Computed values

compound; symmetry; theory; result
tetragonal Cd4AsPBr2; I-42m; HSE06; "computed minimum direct band gap 1.69 eV; computed electronic band gap Eg with SOC included 1.57 eV"
rhombohedral barium orthoborate; R-3c; r²SCAN; computed minimum direct band gap 4.98 eV